Simulation summary

amorphous SiO2 with 4.1 OH per nm², reaction O-[C4H12NSi]* + Mo(NMe2)4 → O-Mo(NMe2)3* + [C4H12NSi]NMe2 (Mo(NMe2)4 = tetrakis(dimethylamido)molybdenum) at a full inhibitor layer of bis(dimethylamino)dimethylsilane (bound by SiMe2(NMe2)2 + H* → SiC4H12N* + C2H7N; 2.1 per nm²), 1.45 nm² cell, gas at 10 Pa / transition-state theory on rev-vdW-DF2//r2SCAN+rVV10 (remark: not checked against measurements; from a constrained structure, not a true saddle; its electronic state is in doubt; one patch of a glass that a learned potential made; the slab has a lower form; with estimated vibrations) / log10 of the net rate per site in s⁻¹, ignoring competing reactions (150 °C): -35.5 / log10 of the net rate per site in s⁻¹, ignoring competing reactions (250 °C): -29.7 / log10 of the net rate per site in s⁻¹, ignoring competing reactions (350 °C): -25.7
bare tungsten(110), reaction AlEt3 → AlEt2* + Et* (AlEt3 = triethylaluminium) at a full inhibitor layer of butanethiol (bound by BuSH → C4H9S* + ½ H2; 6.1 per nm²), 1.48 nm² slab cell, gas phase at 10 Pa / transition-state theory on optB88-vdW//r2SCAN+rVV10 (remark: not checked against measurements; from a constrained structure, not a true saddle; the final products' energy is unknown; with estimated vibrations) / log10 of the net rate per site in s⁻¹, ignoring competing reactions (150 °C): -59.4 / log10 of the net rate per site in s⁻¹, ignoring competing reactions (250 °C): -48.7 / log10 of the net rate per site in s⁻¹, ignoring competing reactions (350 °C): -41.4
bare ruthenium(0001), reaction Ru(EtCp)2 → C14H17Ru* + H* (by C-H scission; Ru(EtCp)2 = bis(ethylcyclopentadienyl)ruthenium) at a full inhibitor layer of 1,3-diisopropylimidazol-2-ylidene (bound by IiPr → C9H15N2* + ½ H2; 1.9 per nm²), less one molecule per cell,, 1.57 nm² slab cell, gas phase at 10 Pa / transition-state theory on r2SCAN+rVV10 (remark: not checked against measurements; assumes that the H is carried off; with estimated vibrations) / log10 of the net rate per site in s⁻¹, ignoring competing reactions (150 °C): 4.2 / log10 of the net rate per site in s⁻¹, ignoring competing reactions (250 °C): 4.1 / log10 of the net rate per site in s⁻¹, ignoring competing reactions (350 °C): 4.1
adsorbate-free amorphous HfO2, reaction Ru(tmm)(CO)3 → Ru(tmm)(CO)2* + CO (Ru(tmm)(CO)3 = tricarbonyl(trimethylenemethane)ruthenium) at a full inhibitor layer of aniline (bound by aniline → C6H6N* + H*; 1.7 per nm²), 1.19 nm² slab cell, gas phase at 10 Pa / transition-state theory on rev-vdW-DF2//r2SCAN+rVV10 (remark: not checked against measurements; an unconfirmed saddle; one patch of a glass that a learned potential made; with estimated vibrations) / log10 of the net rate per site in s⁻¹, ignoring competing reactions (150 °C): -17.7 / log10 of the net rate per site in s⁻¹, ignoring competing reactions (250 °C): -14.5 / log10 of the net rate per site in s⁻¹, ignoring competing reactions (350 °C): -12.3
bare Cu(111), reaction [C4H9S]* + Ru(EtCp)(dmpd) → dmpd* + [C4H9S]Ru(EtCp) (Ru(EtCp)(dmpd) = (2,4-dimethylpentadienyl)(ethylcyclopentadienyl)ruthenium) at a full inhibitor layer of butanethiol (bound by BuSH → C4H9S* + ½ H2; 6.1 per nm²), less one molecule per cell,, 1.48 nm² cell, gas at 10 Pa / transition-state theory on r2SCAN+rVV10 (remark: not checked against measurements; an inhibitor lifts off the surface, over an unknown barrier; from a constrained structure, not a true saddle; its electronic state is in doubt; the final products' energy is unknown; with estimated vibrations) / log10 of the net rate per site in s⁻¹, ignoring competing reactions (150 °C): -53.7 / log10 of the net rate per site in s⁻¹, ignoring competing reactions (250 °C): -43.6 / log10 of the net rate per site in s⁻¹, ignoring competing reactions (350 °C): -36.7
bare TiN(100) slab, reaction [C6H6N]* + Mo(MeCp)(CO)2(NO) → [C6H6N]Mo(MeCp)(CO)(NO)* + CO (Mo(MeCp)(CO)2(NO) = dicarbonyl(methylcyclopentadienyl)(nitrosyl)molybdenum) at a full inhibitor layer of aniline (bound by aniline → C6H6N* + ½ H2; 4.5 per nm²), less one molecule per cell,, 1.78 nm² slab cell, gas phase at 10 Pa / transition-state theory on optB88-vdW//r2SCAN+rVV10 (remark: not checked against measurements; from a constrained structure, not a true saddle; its electronic state is in doubt; with estimated vibrations) / log10 of the net rate per site in s⁻¹, ignoring competing reactions (150 °C): -12.2 / log10 of the net rate per site in s⁻¹, ignoring competing reactions (250 °C): -10.5 / log10 of the net rate per site in s⁻¹, ignoring competing reactions (350 °C): -9.4
bare molybdenum(110), reaction InCp → In* + C5H5* (InCp = (cyclopentadienyl)indium) at a full inhibitor layer of (dimethylamino)trimethylsilane (bound by SiMe3(NMe2) → SiC5H14N* + ½ H2; 2.0 per nm²), 1.54 nm² slab cell, gas phase at 10 Pa / transition-state theory on rev-vdW-DF2//r2SCAN+rVV10 (remark: not checked against measurements; a higher saddle may lie on the way; from a constrained structure, not a true saddle; the inhibitors move aside, over an unknown barrier; the top may be a constrained point on the way into the layer; with estimated vibrations) / log10 of the net rate per site in s⁻¹, ignoring competing reactions (150 °C): -4.3 / log10 of the net rate per site in s⁻¹, ignoring competing reactions (250 °C): -3.5 / log10 of the net rate per site in s⁻¹, ignoring competing reactions (350 °C): -3.0
native copper oxide modeled as Cu2O(100) with 5.6 bridging OH nm⁻², reaction O-H* + Ru(EtCp)2 → O-Ru(EtCp)* + EtCpH (Ru(EtCp)2 = bis(ethylcyclopentadienyl)ruthenium), 1.43 nm² slab cell, gas phase at 10 Pa / transition-state theory on HSE06-D3(BJ)//r2SCAN+rVV10 (remark: r2SCAN+rVV10 missed its lab check on sticking probabilities) / log10 of the net rate per site in s⁻¹, ignoring competing reactions (150 °C): -16.4 / log10 of the net rate per site in s⁻¹, ignoring competing reactions (250 °C): -13.0 / log10 of the net rate per site in s⁻¹, ignoring competing reactions (350 °C): -11.0 / log10 of the net rate per site in s⁻¹, ignoring competing reactions (450 °C): -9.6
(0001) facet of hexagonal La2O3 bearing 10.0 hydroxyl (OH) groups per square nanometer, reaction Ru(tmm)(CO)3 → RuC7H6O3* (in which the surface's O-H bond parts; Ru(tmm)(CO)3 = tricarbonyl(trimethylenemethane)ruthenium) at a full inhibitor layer of butanethiol (bound by BuSH + OH* → C4H9S* + H2O; 5.8 per nm²), 1.20 nm² slab cell, gas phase at 10 Pa / transition-state theory on HSE06-D3(BJ)//r2SCAN+rVV10 (remark: not checked against measurements; from a constrained structure, not a true saddle; the final products' energy is unknown; the slab has a lower form; the surface has many forms, and lower ones may exist; with estimated vibrations) / log10 of the net rate per site in s⁻¹, ignoring competing reactions (150 °C): -66.0 / log10 of the net rate per site in s⁻¹, ignoring competing reactions (250 °C): -53.7 / log10 of the net rate per site in s⁻¹, ignoring competing reactions (350 °C): -45.3
a-Si3N4 with 4.3 NH2/nm² and 4.3 NH/nm², reaction C4H7O2* + H2O → nPrCOOH + OH* at a full inhibitor layer of butanoic acid (bound by nPrCOOH + NH2* → C4H7O2* + NH3; 4.3 per nm²), 1.16 nm² slab cell, gas phase at 10 Pa / transition-state theory on r2SCAN+rVV10 (remark: this method missed its lab check on layers' densities and losses; a higher saddle may lie on the way; a lower path may exist; an unconfirmed saddle; its edge-sharing tetrahedra may be unusually reactive; one patch of a glass that a learned potential made; the loss may only thin the layer; the slab has a lower form; with estimated vibrations) / log10 of the net rate per site in s⁻¹, ignoring competing reactions (150 °C): -1.2 / log10 of the net rate per site in s⁻¹, ignoring competing reactions (250 °C): -0.3 / log10 of the net rate per site in s⁻¹, ignoring competing reactions (350 °C): 0.3 / log10 of the net rate per site in s⁻¹, ignoring competing reactions (450 °C): 0.7
Si0.5Ge0.5(100)-2×1 surface with one hydrogen atom bonded to each end of every dimer, reaction Ge-H* + SiH3Cl → Ge-SiH3* + HCl, 1.22 nm² slab cell, gas phase at 10 Pa / transition-state theory on optB88-vdW//r2SCAN+rVV10 (remark: r2SCAN+rVV10 missed its lab check on sticking probabilities; one random arrangement of the alloy; with estimated vibrations) / log10 of the net rate per site in s⁻¹, ignoring competing reactions (150 °C): -13.2 / log10 of the net rate per site in s⁻¹, ignoring competing reactions (250 °C): -10.4 / log10 of the net rate per site in s⁻¹, ignoring competing reactions (350 °C): -8.4 / log10 of the net rate per site in s⁻¹, ignoring competing reactions (450 °C): -6.9
bare CoSi2(111), ending in a Si-Co-Si trilayer, reaction Ru(tmm)(CO)3 → Ru(tmm)(CO)2* + CO* (with further changes of bonds; Ru(tmm)(CO)3 = tricarbonyl(trimethylenemethane)ruthenium), 1.10 nm² cell, gas at 10 Pa / transition-state theory on rev-vdW-DF2//r2SCAN+rVV10 (remark: this method missed its lab check on sticking probabilities; a higher saddle may lie on the way; a lower path may exist; a lower, reacted state exists; includes a rearrangement of the surface; other bonds change too; the adsorbed molecule has a nearly broken bond; the product can fall back, so it assumes a further step that takes 1 s) / log10 of the net rate per site in s⁻¹, ignoring competing reactions (150 °C): 0.0 / log10 of the net rate per site in s⁻¹, ignoring competing reactions (250 °C): 0.1 / log10 of the net rate per site in s⁻¹, ignoring competing reactions (350 °C): 0.2 / log10 of the net rate per site in s⁻¹, ignoring competing reactions (450 °C): 0.2